Calculated properties

PBEsol (partly with r2SCAN force constants) + T-matrix and Boltzmann transport gives interstitial N in 4H-SiC (P63mc) (4H polytype, charge -1, no free-carrier scattering, 1e20 defects/cm³) (remark: the same calculation in r2SCAN missed its lab check on dopants that give free carriers; the defect's scattering is probably a little low; from a small supercell, whose images affect the defect strongly) a mean phonon-defect scattering rate from the force-constant change alone (2 THz) of 1.4 ns⁻¹, a mean phonon-defect scattering rate from the force-constant change alone (3 THz) of 14 ns⁻¹, a mean phonon-defect scattering rate from the force-constant change alone (4 THz) of 160 ns⁻¹, a mean phonon-defect scattering rate from the force-constant change alone (6 THz) of 58 ns⁻¹, a mean phonon-defect scattering rate from the force-constant change alone (8 THz) of 81 ns⁻¹ and a mean phonon-defect scattering rate from the force-constant change alone (12 THz) of 90 ns⁻¹.